{"compound": "the reaction Al(CH3)2* + CoCl2* → Al(CH3)2Cl* + CoCl* on Al/Co-terminated CoAl(110)", "method": "RPBE//rev-vdW-DF2", "remark": "the saddle has no imaginary mode on a rigid slab; close to its periodic image, so may depend on the cell's size; a lower path, on which other bonds change too, may exist; the barrier may be too low, as DFT didn't follow the whole path", "activation barrier from the separately adsorbed reactants [eV]": 0.42}
{"compound": "gas-phase dissociation SiMeF2 → SiMeF + F", "method": "ωB97M-V//ωB97X-D3(BJ)", "remark": "not checked against measurements", "bond dissociation energy at 0 K [eV]": 5.02}
{"compound": "TS of the addition reaction WOCl4(g) + BCl3(g) → W(BCl2O)Cl5(g)", "system": "step 2 of the 2-step path with 2S+1 = 1", "method": "ωB97X-D3(BJ)", "B-Cl distance (bond that the reaction breaks) [Å]": 2.25, "B-Cl Mayer bond order (bond that the reaction breaks)": 0.47, "W-Cl distance (bond that the reaction forms) [Å]": 2.45, "W-Cl Mayer bond order (bond that the reaction forms)": 0.73, "B-O distance (bond that the reaction forms) [Å]": 1.44, "B-O Mayer bond order (bond that the reaction forms)": 0.92}
{"compound": "molybdenum", "space_group": "Im-3m", "system": "Ni substituting for Mo at the unstable stacking fault for 1/2[1-11] slip on (110)", "method": "PBEsol on r²SCAN geometries", "remark": "not checked against measurements", "segregation energy (on the site nearest the fault plane, negative if bound) [eV]": -0.777}
{"compound": "MgCp2 adsorbed on hydroxylated monoclinic HfO2(-111), with 2.3 terminal OH and 2.3 bridging OH per nm²", "system": "molecularly adsorbed at 0.76 per nm²", "method": "r²SCAN+rVV10", "remark": "partly dissociated, with a bond stretched by over 18%", "deformation energy of the surface [eV]": 0.91, "deformation energy of the adsorbate [eV]": 2.16, "interaction energy of the deformed adsorbate and surface [eV]": -4.84, "nonlocal dispersion term of the adsorption energy [eV]": -0.74}
{"compound": "a-InGaZnO4 at a low density of 5.24 g/cm³", "system": "O atom (of those within 4 Å) whose 1s level changes most at an O vacancy (charge +2)", "method": "r²SCAN ΔSCF", "remark": "not checked against measurements; a learned potential made the glass; without the cell's charged background, about 0.2 eV higher per unit of positive charge; some sites aren't minima in HSE06; most sites include a lasting rearrangement of the glass", "core-level O 1s binding-energy shift (relative to its element's mean in the defect-free film, mean over the 3 sites where it's bonded to 2 In and 2 Zn) [eV]": 0.03, "core-level O 1s binding-energy shift (relative to its element's mean in the defect-free film, mean over the 5 sites where it's bonded to 1 In, 1 Ga and 1 Zn) [eV]": 0.62}
{"compound": "Σ3 (112) symmetric tilt grain boundary about the [1-10] axis in CsCl-type RuAl, with Mn substituting for Ru", "system": "1.15 solute atoms/nm²", "method": "LDA + Landauer transport", "remark": "the same calculation in r2SCAN missed its lab check on pure metals' clean boundaries; what a magnetic solute adds depends strongly on the functional; may not be converged", "specific resistance of one spin channel alone (spin up) [fΩ m²]": 1.42, "specific resistance of one spin channel alone (spin down) [fΩ m²]": 1.57}
{"compound": "bixbyite indium sesquioxide", "system": "Ga_In–V_In, charge 0, spin 1/2, on the In site with 6 O at a mean 2.19 Å and the In site with 6 O at a mean 2.19 Å, about C1 symmetry, nucleus: O with 4 In at 2.17 to 2.23 Å, 3.6 Å from the atom with the most spin", "method": "r²SCAN on HSE06 geometries", "remark": "in a test radical the isotropic part was over 25% off the all-electron value", "isotropic ¹⁷O hyperfine coupling a [MHz]": -6.42, "axial ¹⁷O hyperfine coupling b (A∥ = a + 2b) [MHz]": -4.05}
{"compound": "gas-phase dissociation PdCp(allyl) → Pd(allyl) + Cp", "method": "r²SCAN-D4//ωB97X-D3(BJ)", "remark": "not checked against measurements", "bond dissociation energy at 0 K [eV]": 3.25}
{"compound": "gallium(III) arsenide", "system": "point defect P_Ga", "method": "r²SCAN with HSE06 band edges", "zero phonon line (electron capture at charge +2) [eV]": 0.81}
{"compound": "thermally activated ALD of IrSi using IrCl(CO)3/SiCl4/H2 cycles on IrSi(011) terminated by silicon (cell edges b < a < c)", "system": "doses: 10 Pa for 2 s then 100 Pa for 10 s then 100 Pa for 10 s, with 5 s purges", "method": "a mean-field microkinetic model on optB88-vdW//rev-vdW-DF2 (worse than guessing on published processes)", "remark": "this model missed its lab check; growth from the precursor alone may be false; the model has no sink for the precursor's carbon, so any that stays limits growth; some by-products' volatility is assumed; saturation is unsure, as dense layers rebuild the surface; self-limited growth, off the film's composition", "net Ir growth per cycle (200 °C) [atoms/nm²]": 3.9, "net Si growth per cycle (200 °C) [atoms/nm²]": 0.00, "net Ir growth per cycle (300 °C) [atoms/nm²]": 7.3, "net Si growth per cycle (300 °C) [atoms/nm²]": 0.00, "net Ir growth per cycle (400 °C) [atoms/nm²]": 11, "net Si growth per cycle (400 °C) [atoms/nm²]": 0.00}
{"compound": "Au4Ca5", "space_group": "P2_1/c", "system": "r²SCAN geometry, c < a < b setting", "method": "r²SCAN", "product ρλ of resistivity and mean free path (constant mean free path, from the conductivity's mean over directions) [×10⁻¹⁶ Ω m²]": 25.8}
{"compound": "gas-phase reaction Ir(acnac)3 → Ir(acnac)2 + acnac", "system": "acnac: 4-methylamino-3-penten-2-onato", "method": "ωB97M(2)//PBE0-D3(BJ)", "remark": "not checked against measurements", "bond dissociation enthalpy at 298 K [kJ/mol]": 340.1}
{"compound": "the aqueous cleavage of the Sn-N bond of Sn(OH)3-NHSn(OH)3 (a cluster model of the oxidised surface of a nitride of Sn) by HF", "system": "3 further explicit waters, etchant at 1 mol/L, a path on which the metal first binds the new group", "method": "ωB97M-V/SMD//B3LYP-D4", "remark": "this method missed its lab check; the metal has fewer neighbors than in many solids, so may react far more easily than its film; the metal may hold too few waters; ωB97M-V's barriers on metals are below measured ones; forms with a further bridge, which can be much lower, were left out", "Gibbs energy barrier at 25 °C (largest rise from the reactants or any minimum reached first) [kJ/mol]": 55.7, "log10 of the Eyring rate per bond in s⁻¹ (25 °C, 1 mol/L of etchant)": 3.0}
{"compound": "nickel monosilicide", "space_group": "Pnma", "system": "anti-site disordering, long-range atomic order 0.75, ordered limit 1, random limit 0", "method": "GGA-PBEsol", "remark": "the lattice partly rebuilt itself on relaxing; a cell changed shape, which a film might not allow; not fully relaxed", "shortest distance from Ni to the nearest Ni [Å]": 2.33, "shortest distance from Ni to the nearest Si [Å]": 2.14, "shortest distance from Si to the nearest Si [Å]": 2.32}
{"compound": "AlN(0001) slab with three F adatoms per four first-layer Al atoms", "system": "surface Al atom (bonded to 3 N and F; 1.8 Å below the adsorbate-free surface's top heavy atom) beside reacted AlMe2Cl (split into C2H6Al (on Al and F) and Cl (on Al)), surface coverage 1.00 nm⁻²", "method": "HSE06 ΔSCF on r²SCAN+rVV10 geometries", "remark": "its lab check passed, but had no case like this; the slab has an unscreened polarization field; the slab's own field lowers the top's lines by roughly 0.55 eV against the substrate's; its calibration, in a metal, may not carry over; other products may be lower", "core-level Al 2p3/2 binding energy (from the vacuum level of the adsorbate-free surface, calibrated to one measured line) [eV]": 81.00}